Simulation summary

Al2Sc [Fd-3m], freestanding (111) thin film (t = 1.96 nm), 17-atomic-layer slab, Al-terminated on both sides, unrelaxed spacing of 1.64 Å to the subsurface Sc layer by RPBE on rescaled r2SCAN geometries (remark: this method missed its lab check on elements' work functions) → Φ 4.23 eV
zinc-blende CdTe [F-43m], interstitial Mo by HSE (remark: a lower state may be missing; spin-orbit coupling matters here, and is left out; less sure for a partly filled d or f shell; this method missed its lab check) → (+1/+2) thermodynamic transition level above the valence band edge 0.59 eV, (+1/+2) thermodynamic transition level below the conduction band edge 0.98 eV
amorphous In-Ga-Zn oxide (In:Ga:Zn = 2:1:3), Zn atom (bonded to 3 O; to 4 O without the defect; 1.66 Å from the defect) at an O vacancy holding one H (charge -1; as H on metal; the missing O was bonded to 1 In, 1 Ga and 1 Zn; nearest metals Zn at 1.7 Å, Ga at 1.7 Å, In at 2.3 Å, In at 2.8 Å and Zn at 3.2 Å) by r²SCAN (remark: not checked against measurements; a learned potential made the glass; it may ionize in a larger cell; metals trap two of the electrons, and in HSE06 such forms are almost never as stable as charge +1; without the cell's charged background, about 0.2 eV higher per unit of positive charge; with the core hole its sign may differ) → initial-state zinc 1s core-electron binding energy minus its mean value in the film without defects 0.56 eV, initial-state Zn 1s core-level shift (CLS) from the same atom's binding energy in the pristine structure 0.68 eV
hydroxylated m-HfO2(001) at a bridging OH coverage of 7.6 nm⁻², C atom (bonded to H and 2 O) of intact adsorbed HCOOH, 0.95 nm⁻² coverage by r2SCAN on r2SCAN+rVV10 geometries (remark: at best metastable, as a reacted form is lower) → ground-state Bader charge of C 1.64 e
SiH3N(CH3)2 adsorbed on Co/Si-terminated CoSi(100) precovered with 8.5 Cl per nm², 1.17 nm² cell by optB88-vdW//rev-vdW-DF2 (remark: the same calculation in rev-vdW-DF2 missed its lab check on clean surfaces; the surface itself rearranges; an adsorbed state may be short-lived; it may split as it lands; it binds differently on the clean surface) → change in E_ads with respect to the pristine surface (positive = less strongly bound) 1.41 eV
TS1 of aqueous Si-Si oxidation by H2O2 in the Si cluster model Si(SiH3)F2-SiH3, 2 further explicit waters, etchant at 1 mol/L, multistep oxidation; at this point: Si-O forms and H transfer by B3LYP-D4/C-PCM → Si(central)–Si(leaving) bond length 2.361 Å, modulus of the imaginary frequency ωi 352 1/cm, forming Si–O bond distance 1.936 Å, ∠(incoming group···central atom–leaving group) 87 °
second intermediate in the aqueous oxidation of the Si-Si bond of Si(SiH3)(OH)2-SiH3 (a cluster model of silicon) by H2O2, 2 further explicit waters, etchant at 1 mol/L, multistep oxidation; at this point: adduct by B3LYP-D4/C-PCM → Si(central)–Si(leaving) bond length 2.356 Å
P diffusion along the bcc Mo Σ3[1-10](111) STGB by RPBE (remark: the same calculation in r2SCAN missed its lab check) → segregation energy relative to the most stable site in bulk Mo (negative = favourable) -1.64 eV
orthorhombic (Pca2_1) Hf0.5Zr0.5O2(001) ferroelectric capacitor with Ti-terminated TiN(111) electrodes at zero bias, N = 8 cation planes, ordered alloy, strained rock-salt TiN fitted to the film, atomically sharp single-domain model, polarization referenced to cubic fluorite, Mo replacing the electrode metal in the plane touching the top interface, polarization directed away from the top interface by r2SCAN+rVV10 (remark: not checked against measurements; the film became distorted at an interface; the reference film became distorted at an interface) → ΔΦB,n,top relative to the unmodified interface 0.44 eV
rutile SnO2 [P42/mnm], indium-niobium pair (In_Sn–Nb_Sn), most favourable atomic arrangement for each defect charge by HSE (remark: the supercell may bias an open shell's anisotropy; not checked against measurements) → formation enthalpy change ΔHf of the defect (q = +1, EF = E_VBM) at -1.5% hydrostatic volumetric strain 57 meV, formation enthalpy change ΔHf of the defect (q = +1, EF = E_VBM) at +1.5% hydrostatic volumetric strain -57 meV, formation energy at -2% (001) biaxial strain relative to the unstrained crystal, charge state +1, Fermi level at the valence band maximum 99 meV, formation energy at +2% (001) biaxial strain relative to the unstrained crystal, charge state +1, Fermi level at the valence band maximum -109 meV, ΔEf (q = +1, EF = E_VBM) at -1% strain under uniaxial stress along [100] 6 meV, ΔEf (q = +1, EF = E_VBM) at +1% strain under uniaxial stress along [100] -14 meV
glassy GeSe, reaction Ge-Se + HF → Ge-F + H-Se of one molecule with one Ge-Se bond, for one 2.4 Å bond taken because it yields a low product, with the molecule placed alongside but not yet reacted, the attacked Ge being bonded to 4 Se and the leaving Se to 2 Ge at an angle of 94° to that bond by r2SCAN+rVV10 (remark: a learned potential made the glass) → distance between the attacked Ge and the leaving Se 2.39 Å, distance between the attacked Ge and the F of the molecule 3.41 Å, separation between the incoming molecule's F and the transferred H 0.97 Å, distance d(Se–H) between the leaving and transferred atoms 3.30 Å
wurtzite AlN, gallium-oxygen pair (Ga_Al–O_N), charge 0, spin 1/2, about Cs symmetry, nucleus: Ga with 3 N at 1.96 to 1.97 Å, part of the defect and with the most spin by HSE (remark: this charge is never the stable one; the isotropic part lacks core polarization) → gallium-69 contact hyperfine constant 2799 MHz, anisotropic part (A∥ − a_iso)/2 of the ⁶⁹Ga hyperfine interaction 84.4 MHz
monoclinic ZrO2, nitrogen-niobium pair (N_O–Nb_Zr), charge -1, spin 1/2, on the O site with 4 Zr at a mean 2.21 Å, about C1 symmetry, nucleus: O with 1 Nb at 2.03 Å and 2 Zr at 2.08 to 2.14 Å, 2.03 Å from the atom with the most spin by r2SCAN on HSE06 geometries (remark: in a test radical the isotropic part was over 25% off the all-electron value) → isotropic ¹⁷O hyperfine constant A_iso 0.14 MHz, ¹⁷O anisotropic hfi parameter (A∥ − a)/2 -2.95 MHz
amorphous oxide with a metal composition of In:Ga:Zn = 5:1:6, O atom (bonded to 4 Zn; 3.66 Å from the defect) at interstitial H (charge -1; as a hydroxyl; nearest metals Zn at 2.5 Å, Zn at 2.6 Å, Ga at 2.7 Å, In at 2.7 Å and In at 2.8 Å) by HSE06 on r2SCAN geometries (remark: such values missed their lab check; a learned potential made the glass; it may ionize in a larger cell; metals trap two of the electrons, and in HSE06 such forms are almost never as stable as charge +1; includes a lasting rearrangement of the glass) → ¹⁷O quadrupole coupling constant (C_Q) 1.58 MHz
amorphous In-Zn mixed oxide with a molar In-to-Zn ratio of 1:2, In atom (bonded to 5 O at 2.08 to 2.20 Å), defect-free, melt-quenched sample 6 by r²SCAN (remark: such values missed their lab check, which had only other elements; a learned potential made the glass; the sign means little, as η is near 1) → ¹¹⁵In quadrupolar coupling constant C_Q 179 MHz, quadrupole asymmetry parameter η 0.91
anatase (TiO2), vanadium atom occupying a titanium lattice site, charge 0, spin 1/2, about Cs symmetry, nucleus: O with 1 V at 1.77 Å and 2 Ti at 2.05 to 2.07 Å, 1.77 Å from the atom with the most spin by PBEsol on HSE06 geometries → isotropic ¹⁷O hyperfine constant A_iso 4.55 MHz, ¹⁷O anisotropic hfi parameter (A∥ − a)/2 1.13 MHz, e²qQ/h for ¹⁷O -1.31 MHz, net unpaired spin inside the atomic Voronoi polyhedron -0.027 electrons
IrCl(CO)3* → IrCl(CO)2* + CO* step on a mixed Al/Ir-terminated IrAl(110) slab carrying 5.9 co-adsorbed Cl per nm², slab area 1.02 × 10⁻¹⁴ cm² per cell by rev-vdW-DF2 (remark: this method missed its lab check on clean surfaces' barriers; the surface itself rearranges; the layer rearranges into a higher form than its reference, and a lower one may exist; further bonds break past the saddle) → transition-state energy relative to the gas-phase reactant -1.73 eV, ΔΔE_TS (covered − clean, each vs. gas phase) 1.21 eV
aqueous-phase reaction in which peroxyacetic acid oxidizes the Ge-Ge bond of the germanium model cluster Ge(GeH3)(OH)2-GeH3, microsolvated by 3 additional H2O, c(etchant) = 1 mol/L, oxidation in multiple steps by PBE0-D3(BJ)/SMD//B3LYP-D4 (remark: this method missed its lab check; the change with temperature is unreliable; B3LYP-D4 and ωB97M-V disagree, so the saddle may be misplaced; ωB97M-V's barriers for Ge and SiGe are far above those from measured etch rates) → decadic logarithm of the Eyring–Polanyi rate per bond in s⁻¹ at 80 °C with etchant at 1 mol dm⁻³ -1.1
gas-phase intermediate on the protolysis route from IrCl3 + N2H4 to Ir(NH2NH)Cl2 + HCl, triplet, whose only reacting bonds are the old H-N and the new Ir-N by r2SCAN-D4//ωB97X-D3(BJ) (remark: not checked against measurements; strong spin-orbit coupling is left out) → ΔH_298 with respect to the isolated reactants -78.0 kJ/mol
ZB InP, sulfur-hydrogen pair (S_P–H_i), charge 0, C3v symmetry, local vibrational mode: the highest of 4 found about its light atoms, mainly a stretch of In-H by HSE06 at r2SCAN's lattice (remark: the structure may be metastable in r2SCAN; rough, as the stretch pulls hard on its neighbours) → harmonic wavenumber for a supercell of 64 lattice sites with single-k-point sampling 1357 1/cm
(10-10) α-quartz SiO2 bearing 7.6 vicinal OH groups per nm², etch step (*O)SiF3 + HF(g) + NH3(g) → *OH + NH3(g) + SiF4(g) (HF breaking the last Si-O back bond, with NH3 as the proton's relay; once the site has reacted with 2 HF), simulation box with 1.31 nm² in-plane area by HSE06-D3(BJ)//r2SCAN+rVV10 with a CCSD(T) cluster correction (remark: r2SCAN+rVV10 missed its lab check on barriers; a higher saddle may lie on the way; a proton is already shared or passed in the adsorbed state) → energy barrier from the adsorbed reactants to the transition state 1.48 eV
the reaction Hf(HI)(NH)I2* → Hf(NH)I2* + HI* on Hf/N-terminated HfN(100) by harmonic transition-state theory on rev-vdW-DF2 (remark: this method missed its lab check on barriers; freeing the products takes more than this barrier; a reactant or product has no intact minimum) → log10(kf/s⁻¹) at 200 °C 10.5, log10(kf/s⁻¹) at 300 °C 10.9, log10(kf/s⁻¹) at 400 °C 11.2
amorphous In-Zn mixed oxide with a molar In-to-Zn ratio of 1:5, O atom (bonded to 4 Zn; 2.99 Å from the defect) at an O vacancy holding one H (charge -1; as H on metal; the missing O was bonded to 1 In and 3 Zn; nearest metals Zn at 1.8 Å, Zn at 2.0 Å, Zn at 2.2 Å, In at 2.7 Å and Zn at 3.0 Å) by r²SCAN (remark: such values missed their lab check; a learned potential made the glass; it may ionize in a larger cell; metals trap two of the electrons, and in HSE06 such forms are almost never as stable as charge +1; includes a lasting rearrangement of the glass) → ¹⁷O quadrupole coupling constant (C_Q) -2.02 MHz, quadrupole asymmetry parameter η 0.57
uncovered (111) face of platinum, surface Pt atom (bonded to 9 Pt, and to C and Ni of the adsorbate; 0.1 Å above the adsorbate-free surface's top heavy atom) beside the adsorbed product of the step Ni(CO)4 → Ni(CO)3* + CO*, 0.94 nm⁻² coverage by r2SCAN on r2SCAN+rVV10 geometries (remark: the program warned about the relaxation's electronic state; the product may have lower forms) → ground-state Bader charge of Pt -0.05 e, atoms-in-molecules (AIM) charge on Pt with the core vacancy present and its charge counted 0.03 e